First-principles data

A fluorine–nitrogen defect pair (FO–NO) in bixbyite In₂O₃ (No. 206) (charge +1, spin 1/2, about C1 symmetry, nucleus: In with 5 O at 2.17 to 2.21 Å and 1 N at 2.21 Å, 2.21 Å from the atom with the most spin) was studied in r2SCAN on HSE06 geometries (remark: the isotropic part lacks core polarization), where its ¹¹⁵In isotropic hyperfine constant equals -160 MHz and its b(¹¹⁵In) (A∥ = a + 2b) equals -2.34 MHz.